DFT results

| crystal | method | result |
|---|---|---|
| adsorbed CH3CHC on the Al-terminated ZrAl3(110) slab in the D0₂₃ structure | rev-vdW-DF2 | nearest surface Al distance from adsorbate C 1.96 Å; nearest surface Zr distance from adsorbate C 2.49 Å; longest C–C bond in the adsorbed species 1.51 Å; longest C-H bond length in the adsorbate 1.11 Å |
| CH3C(CH)CH2 adsorbed on Al/Cu-terminated θ-CuAl2(101) | rev-vdW-DF2 | nearest surface Al distance from adsorbate C 1.97 Å; nearest surface Cu distance from adsorbate C 2.16 Å; longest C–C bond in the adsorbed species 1.50 Å |